Simulation summary

At the r2SCAN+rVV10 level, the reaction O-H* + O-Mg(EtCp)* → (O)2Mg* + EtCpH (later ligand exchange; following O-H* + Mg(EtCp)2 → O-Mg(EtCp)* + EtCpH; the grafted Mg is bonded to one O and one OH of the surface) on amorphous SiO2 with 4.1 OH per nm² (1.45 nm² cell) (remark: one patch of a glass that a learned potential made) shows a zero-point correction to the activation barrier (from the start of the path) of -0.12 eV and a zero-point energy correction to ΔE, products separated of -0.02 eV.